Al6PtGd2Si4 (R-3m)
functional: r²SCAN
absorption of a small sphere in water (400 to 700 nm): 12 μm²/μm³
absorption of a small sphere in water (700 to 1350 nm): 5.3 μm²/μm³

AlNi5P (P4/mmm)
functional: r²SCAN
colour CIELAB (L*): 82
colour CIELAB (a*): 0.00
colour CIELAB (b*): 4
colour CIELAB (C*): 4

RhVP (Pnma)
functional: r²SCAN
elastic constant (C44): 109 GPa
elastic constant (C55): 119 GPa
elastic constant (C66): 122 GPa

In2AgMg6 (P-62m)
functional: r²SCAN
interband ε2 (3 eV): 7.2
interband ε2 (5 eV): 1.4

C28H26N4NiS4 (P-1)
functional: r2SCAN+rVV10
distance to the next valence band: 0.13 eV

Yb5Si3O12S (P6_3/m)
functional: r²SCAN
plasma frequency: 0.68 eV
rms Fermi velocity: 0.41 ×10⁵ m/s
resistivity times mean free path: 133 ×10⁻¹⁶ Ω m²
lowest plasma frequency: 0.12 eV
highest plasma frequency: 1.17 eV
resistivity times mean free path along best axis: 60.8 ×10⁻¹⁶ Ω m²

Al2GaCu (P4/mmm)
functional: r²SCAN
colour CIELAB (L*): 93
colour CIELAB (a*): 1
colour CIELAB (b*): -1
colour CIELAB (C*): 1

Ga3CrY3Ge2 (P-62m)
functional: r²SCAN
shear modulus: 58.9 GPa
Young's modulus: 143 GPa
Poisson ratio: 0.21
density: 6.23 g/cm³
hydrostatic bulk modulus: 82.5 GPa
universal anisotropy index: 0.16

h-MnDyO3
functional: HSE
remark: 4f levels left out
theoretical least direct gap: 2.60 eV

VZrSb (I4/mmm)
functional: r²SCAN
elastic constant (C11): 154 GPa
elastic constant (C12): 100 GPa
elastic constant (C13): 95.2 GPa
elastic constant (C33): 157 GPa
elastic constant (C44): 37.4 GPa
elastic constant (C66): 120 GPa

YSrBa2S4 (P2/m)
functional: r2SCAN+rVV10
states at the Fermi level per eV per atom of its element (Ba 5d): 0.45
states at the Fermi level per eV per atom of its element (Sr 4d): 0.20
states at the Fermi level per eV per atom of its element (Y 4d): 0.56
states at the Fermi level per eV per atom of its element (S 3p): 0.031

Sr2MgNpS5 (Cmc21)
functional: r²SCAN
sizes of spin moments (with spin-orbit coupling, Np): 2.76 μB

SnGaBa (P6_3/mmc)
functional: r²SCAN
plasma frequency: 2.52 eV
rms Fermi velocity: 4.08 ×10⁵ m/s
resistivity times mean free path: 33.1 ×10⁻¹⁶ Ω m²
lowest plasma frequency: 2.44 eV
highest plasma frequency: 2.68 eV
resistivity times mean free path along best axis: 32.0 ×10⁻¹⁶ Ω m²

Y4GeN3 (P63/mmc)
functional: r²SCAN
remark: metallic, and in good metals electrons carry most of the heat
bulk over shear modulus: 1.46
longitudinal sound speed: 6.64 km/s
transverse sound speed: 3.97 km/s
mean sound speed: 4.39 km/s
Debye temperature: 510 K
minimum lattice thermal conductivity: 1.2 W/(m K)

Ag2SiTe2Se (Cmc2_1)
functional: r2SCAN+rVV10
mean Bader charge (Ag): 0.20 e
mean Bader charge (Si): 1.29 e
mean Bader charge (Te): -0.40 e
mean Bader charge (Se): -0.90 e

SnPd5Y6 (Cmmm)
functional: r²SCAN
permittivity at 633 nm (ε1): -2.3
permittivity at 633 nm (ε2): 8.9